Crystal  Space group  System  Theory  Remark  Result
potassium metaniobate (KNbO3)  Pm  Hf-for-Nb substitution, +2.25% (001) epitaxial strain, dopant fraction 1/6  HSE06 hybrid DFT  doubtful  total spin magnetic moment of the cell 0.496 μB; largest local magnetic moment (spin contribution) 0.062 μB
ordered Sn0.5Si2Ge1.5C  Cm  neutral interstitial Ge, calculated in a cell of 30 atoms  GFN1-xTB (tight binding)  -  density of states N(E) averaged over approximately EF ± 0.4 eV 0.102 states/eV per atom